1. potassium lithium tantalum oxide (KLiTa2O6) (C2), (010)-plane biaxial strain: -1%: PBE0@PBE calculated minimum vertical band gap 7.004 eV
2. ReNi4 intermetallic (I4/m): WC (remark: doubtful) density of states N(E) averaged over approximately E_F ± 0.2 eV 0.587 states/eV per atom